{"compound": "K5CoPoO2", "space_group": "P4/mmm", "system": "Bi on the Po site (Bi(Po)), 1 out of 4", "method": "r²SCAN", "total spin magnetic moment of the cell [Bohr magnetons]": 9, "largest local spin magnetic moment μ_spin [Bohr magnetons]": 1.901}
{"compound": "Cu4TiTe4", "space_group": "I-42m", "method": "M06-SX", "calculated maximum gap around the Fermi energy [eV]": 1.754, "calculated E_gap (HOMO-LUMO) [eV]": 1.754}